Simulation summary

At the PBEsol level, Ge1 Ni4 Y1 (Cmmm) shows a N(E) within ~0.4 eV of EF of 0.673 states/eV per atom and a maximum zone-centre vibrational frequency of the computational cell of 321.2 cm^-1.

According to PBEsol, C1 Hf3 Si1 (Pm-3m) has a N(E) within ~0.2 eV of EF of 0.702 states/eV per atom.

At the RPA@r²SCAN level, Nb2 Ru1 Ti2 (I4/mmm) shows an E_form of -0.3 eV per atom.

According to r²SCAN, As1 In3 Sb2 (P-4m2) (remark: without LO-TO splitting) has an ω_max(Γ) of 204 cm^-1.

At the MACE-MPA-0 (machine-learned potential) level, Cu1 In1 La2 Si2 (P-6m2) shows a volume of 24 Å³ per atom.

According to HSE06, Li2 Ti1 (P6/mmm) has a lowest zone-centre optic mode frequency (negative when imaginary) of 108.8 cm^-1.

At the rVV10 level, Au2 Br6 Ru1 (R-3) (in the Ag2RuBr6 lattice) shows a magnetization M of 0.1 μB per atom.

According to mBJ, InGa2AlO6 (R-3) has a me* of 0.36 m₀.

At the PBEsol level, Al2 As3 Ga1 (P3m1) ((11-20)-plane biaxial strain: +1.6%) shows a lowest zone-centre optic mode frequency (negative when imaginary) of 58.98 cm^-1, a κl,avg (300 K) of 33.66 W/(m K), a lattice thermal conductivity perpendicular to the c axis at 300 K of 37.41 W/(m K), a lattice thermal conductivity in the c direction at 300 K of 26.15 W/(m K) and a mean κ_lat of the monoisotopic crystal at T = 300 K of 33.95 W/(m K).

At the MS-B86bl level, ScCoNi2B2 (Cccm) shows a N(E) within ~0.4 eV of EF of 0.401 states/eV per atom.

According to r²SCAN, Mo6 Nb1 V1 (P4/mmm) has a ρ(300 K) of 6 micro-ohm cm.

According to PBEsol, Mg4 S2 Se1 Te1 (Cm) (remark: without LO-TO splitting) has an ω_max(Γ) of 335 cm^-1.

According to PBEsol+SOC, Er1 Lu1 O8 V2 (I-4) has a largest on-site spin moment of 2.737 μ_B and a maximum on-site orbital magnetic moment (absolute value) of 3.293 μ_B.

At the r²SCAN level, Y2ScInN4 (P4mm) (-1% biaxial strain in the (001) plane) shows a strain perpendicular to the (001) plane of 0.782 %.

At the optB88-vdW level, Pt3 Ta5 (Cmmm) shows a volume of 17 Å³ per atom.

According to PBEsol, HfZrAg (I4mm) has a N(E) within ~0.2 eV of EF of 0.517 states/eV per atom, a Fermi velocity averaged over the Fermi surface of 4.403 10⁵ m/s, a shear modulus (VRH average) of 49.40 GPa, an E_VRH of 130.1 GPa, an elastic modulus C11 of 183.8 GPa and an elastic modulus C12 of 65.01 GPa.